Computed values

According to r2SCAN, C4 Ta5 Ti3 (P3m1) has a near-Fermi-level density of states (DOS, window half-width ≈ 0.4 eV) of 0.595 states/eV per atom.
At the LDA level, Cu3 Se2 Te1 (P3m1) shows a near-Fermi-level density of states (DOS, window half-width ≈ 0.4 eV) of 0.348 states/eV per atom.